{"formula": "PdNb2Se5S", "sg": "No. 8", "xc": "HSE06+D3(BJ)", "remark": "doubtful: it includes the strain energy of another functional's geometry", "energy of mixing from PdNb2S6 and PdNb2Se6 in the C2/m structure [meV/atom]": 0.878}